- the reaction Al(Me-amd)(CH3)* → Al(CH3)* + Me-amd* on Al/Co-terminated CoAl(110), Me-amd: N,N'-dimethylacetamidinate: rev-vdW-DF2 length of the breaking Al-N bond in the transition state 2.65 angstrom, magnitude of the imaginary frequency at the transition state in the rigid-slab approximation 32 1/cm, net charge on the adsorbate at the saddle point (Bader partitioning) 0.18 e, zero-point vibrational energy correction to the forward reaction barrier 0.00 eV
- hydroxylated anatase TiO₂(001), with 4.7 terminal OH per nm², etch step *Ti + *OH + HCl(g) + H2O(g) → *Ti-Cl + H2O(g) + H2O(g) (HCl turning OH into H2O, with H2O as the proton's relay), lateral cell area of 1.28 nm²: r2SCAN+rVV10 (remark: the saddle covers only a later part of the step) titanium-chlorine distance in the transition-state geometry, for the bond that forms 3.11 angstrom, O-H distance at the transition state (a bond that the reaction forms, shorter of two) 1.03 Å, O-H distance at the transition state (a bond that the reaction forms, longer of two) 1.43 Å, Cl-H separation at the saddle point (bond broken in the reaction) 1.90 angstrom, O-H separation at the saddle point (bond broken in the reaction) 1.05 angstrom, O-Ti separation at the saddle point (bond broken in the reaction) 1.82 angstrom
- gas-phase reaction SiClF3 → SiF3 + Cl: a collision-limit estimate on CCSD(T)//PBE0-D3(BJ) with Lindemann falloff (remark: not checked against measurements) log10 of the upper limit to the rate constant in s⁻¹ at 300 °C in 100 Pa of N₂ -28.0
- gas-phase reaction MoF2Cl3 → MoFCl3 + F: CCSD(T)//PBE0-D3(BJ) bond dissociation enthalpy (BDE) at 298 K 335.4 kJ/mol
- face-centred cubic Cu(111) / Cl / face-centred cubic Cu(111) stack with Cl at 12 × 10¹⁴ cm⁻², aligned leads with parallel close-packed rows, layers given bottom to top: r2SCAN (remark: this method missed its lab check; an idealized interface; a small or negative work is unsure) W_sep at the weakest cut 0.06 J/m2
- gas-phase reaction Sc(Me-amd)3 → Sc(Me-amd)2 + Me-amd, Me-amd: N,N'-dimethylacetamidinato: PBE0-D3(BJ) (remark: not checked against measurements) bond dissociation enthalpy (BDE) at 298 K 436.9 kJ/mol, ΔS(298 K, 1 bar) for the reaction 204 J/(mol K)
- gaseous MoCpCl, name: chloro(cyclopentadienyl)molybdenum: r2SCAN-D4//ωB97X-D3(BJ) (remark: the singlet is spin-contaminated, so the true gap is probably about twice this) ΔE(triplet → singlet) excluding zero-point energy 0.25 eV
- α-alumina, interstitial oxygen, charge +1, spin 1/2, about C1 symmetry, nucleus: Al with 6 O at 1.75 to 1.94 Å, 1.76 Å from the atom with the most spin: PBEsol on HSE06 geometries (remark: the isotropic part lacks core polarization) ²⁷Al isotropic hyperfine coupling constant -16.8 MHz, b(²⁷Al) = (A∥ − A_iso)/2 1.07 MHz
- gaseous Ru(C2H4)(CO)2, name: dicarbonyl(ethylene)ruthenium: ωB97X-D3(BJ) zero-point energy correction 1.922 eV
- amorphous phase of InGaZnO₄ (270 K/ps quench), In atom (bonded to 5 O; 3.98 Å from the defect) at an O vacancy (charge 0; the missing O was bonded to 1 In, 1 Ga and 2 Zn; nearest metals In at 1.6 Å, Zn at 1.8 Å, Ga at 2.3 Å, Zn at 2.8 Å and Ga at 3.4 Å): LAK on r2SCAN geometries (remark: such values missed their lab check, which had only other elements; a learned potential made the glass) ¹¹⁵In quadrupolar coupling constant C_Q 229 MHz
- amorphous In-Ga-Zn oxide (In:Ga:Zn = 10:1:1), O atom (bonded to 2 In, 1 Ga and 1 Zn; 3.99 Å from the defect) at interstitial H (charge -1; as a hydroxyl; nearest metals In at 2.6 Å, In at 2.7 Å, In at 2.7 Å, In at 2.8 Å and In at 2.9 Å): HSE06 on r2SCAN geometries (remark: such values missed their lab check; a learned potential made the glass; it may ionize in a larger cell; metals trap two of the electrons, and in HSE06 such forms are almost never as stable as charge +1) C_Q(¹⁷O) 3.78 MHz
- the reaction Rh(acac)(CO)2(g) + 3 NH3(g) → Rh(s) + 3 HCN(g) + 4 CO(g) + 13/2 H2(g), acac: acetylacetonate: rev-vdW-DF2 (remark: this method missed its lab check, putting depositions too far uphill) reaction energy (electronic) 10.91 eV, Gibbs free energy of reaction at 200 °C and 1 bar partial pressure of each gas 2.98 eV, Gibbs free energy of reaction at 300 °C and 1 bar partial pressure of each gas 1.68 eV, Gibbs free energy of reaction at 400 °C and 1 bar partial pressure of each gas 0.38 eV
- SiO2 on Si0.75Ge0.25(001) strained to Si, Si atom (bonded to 3 O at 1.62 to 1.65 Å and 1 Si at 2.62 Å; 1.4 Å from the defect's centre; 3.3 Å into the amorphous SiO2 from the interface) at an O vacancy (charge 0; 3.0 Å into the amorphous SiO2 from the interface) in a stack: HSE06 ΔSCF (remark: atoms' shifts narrowly missed their lab check; one small model of the interface; the alloy is an ordered stand-in; the frozen core made Si's shifts 12% too large in test molecules; includes this model's interface dipole) Si 2p core-level shift (CLS) from the mean binding energy inside the Si₀.₇₅Ge₀.₂₅ in the absence of the defect 3.82 eV
- amorphous SiO2 with 4.1 OH per nm², Si atom (in Cl2HOSi; bonded to O and 2 Cl, and to O of the surface) of the adsorbed product of the step O-SiCl3* + H2O → O-SiCl2(OH)* + HCl (earlier: SiCl4 binds at O-H and loses Cl as HCl), coverage 0.69 per nm²: r2SCAN ΔSCF on r2SCAN+rVV10 geometries (remark: not checked against measurements; one small patch, and a learned potential made the glass; the surface is metastable, as it has a lower form; the product may have lower forms) Si 2p3/2 core-level shift with respect to Si bound to 4 Cl atoms in gaseous SiCl₄ -1.11 eV, initial-state part of BE(Si 2p3/2) − BE(2p3/2 of Si bonded to 4 Cl in SiCl₄ gas) -0.87 eV, core-hole screening part of the Si 2p3/2 CLS relative to Si coordinated to 4 Cl in an isolated SiCl₄ molecule -0.24 eV
- Si2N2O [Cmc21], Zn on Si's site, charge -1, spin 1/2, about C1 symmetry, nucleus: O with 2 Si at 1.62 to 1.63 Å, 2.71 Å from the atom with the most spin: HSE06 a_iso(¹⁷O) -4.47 MHz, ¹⁷O dipolar hyperfine coupling T (A∥ = a_iso + 2T) -4.34 MHz, electric quadrupole interaction constant eQV_zz/h of O-17 -5.41 MHz, asymmetry parameter of the electric-field-gradient (EFG) tensor 0.19, local spin population from Voronoi analysis 0.022 electrons, s-projected spin magnetization within the atom's PAW sphere 0.001 electrons
- β-Ga₂O₃ (C2/m) with substitutional Ti_Ga at a concentration of 1.6×10²¹ cm⁻³ (4.17% of Ga sites), periodically repeated neutral dopants, site with 6 O neighbors and point symmetry m, r2SCAN lattice constants of the pristine host, no SOC: r2SCAN (remark: not checked against measurements; one dopant per cell can't show mixed charge states; dopant states pin the Fermi level, so the carrier count is an estimate) number of free electrons per dopant atom 0.06